{"formula": "GaIn3As3Sb", "sg": "R3m", "case": "point defect In_Sb^{0}, simulation box of 32 atoms", "xc": "MS-PBEl", "theoretical HOMO-LUMO gap [eV]": 0.000}
{"formula": "nickel(II) chloride (NiCl2)", "sg": "P63mc", "case": "point defect Al_Ni, 1 out of 18", "xc": "r2SCAN+rVV10", "lattice parameter along the a axis [angstrom]": 3.453, "lattice parameter c [angstrom]": 11.46, "average bond length at the dopant site (6 nearest neighbors) [angstrom]": 2.327, "volumetric strain based on volume per atom [%]": 0.367}
{"formula": "SnIn2CdAs4", "sg": "I-42m", "xc": "TASK", "effective mass of electrons [mₑ]": 0.03}
{"formula": "VPt12Au3", "sg": "P4/mmm", "case": "neutral Pt vacancy (site 2 of 5), 32-atom cell, from the pure elements", "xc": "PET-MAD-S 1.6 (machine-learned potential)", "defect formation enthalpy ΔHf [eV]": 0.66}
{"formula": "OsRbCsO4", "sg": "I-4", "case": "point defect Ba_Rb, 1 out of 4", "xc": "DFT (PBEsol)", "substitutional energy [eV]": -1.55}
{"formula": "Zn2HgS3", "sg": "P21", "case": "point defect Bi_Hg, 1 out of 4", "xc": "DFT-LDA", "remark": "doubtful: it includes the strain energy of another functional's geometry", "substitutional energy [eV]": 1.27}
{"formula": "(110) Si2CGe surface", "sg": "Fmm2", "case": "6.5 Å thick film", "xc": "r2SCAN meta-GGA", "ionization potential (IP) [eV]": 4.89}
{"formula": "Mn2CaI6", "sg": "P-31m", "xc": "rVV10", "largest on-site spin moment [μ_B]": 4.533}
{"formula": "Fr3OI", "sg": "P63/mmc", "xc": "PET-MAD-S 1.6 (machine-learned potential)", "lowest ω_opt(Γ) (< 0 if imaginary) [cm-1]": 16.61}
{"formula": "FeCr3Mo2", "sg": "R-3m", "case": "point defect Pb_Mo, 1 out of 8", "xc": "r2SCAN meta-GGA", "DOS spin polarization near EF [%]": -9.53, "total magnetization of the cell [μ_B]": 10.74, "largest on-site spin moment [μ_B]": 2.468}
{"formula": "Ru3WGe4", "sg": "R3", "case": "point defect Ru_W^{0}, simulation box of 32 atoms", "xc": "r2SCAN meta-GGA", "average outward displacement of the defect's nearest neighbors [angstrom]": -0.014, "greatest distance moved by any host atom [angstrom]": 0.061}
{"formula": "LaTl2BiSe4", "sg": "P2/m", "xc": "PBEsol0", "theoretical bandgap energy [eV]": 1.58}
{"formula": "(100) InIr2Nb2 surface", "sg": "P4/mbm", "case": "3.8 Å thick film", "xc": "r2SCAN+D3(BJ)+SOC", "work function [eV]": 4.39}
{"formula": "Pd2AuSn", "sg": "P4/mmm", "xc": "DFT (PBEsol)", "density of states N(E) averaged over approximately EF ± 0.4 eV [states/eV per atom]": 0.506}
{"formula": "Mo3VS4Te4", "sg": "Imm2", "case": "neutral S vacancy (next to 3 Mo), 24-atom cell", "xc": "rVV10", "density of states N(E) averaged over approximately EF ± 0.4 eV [states/eV per atom]": 0.545}
{"formula": "(10-10) SrBa2Sb2 surface", "sg": "P-3m1", "case": "9.9 Å thick film", "xc": "TASK", "ionization potential (IP) [eV]": 2.95}